{"compound": "triclinic GaAl₃Cd₄As₄O₄", "space_group": "P1", "system": "on the lattice of Mg4Al3GaAs4O4", "method": "r2SCAN", "frequency of the lowest Γ-point optical mode (negative values denote imaginary frequencies) [1/cm]": 23.20}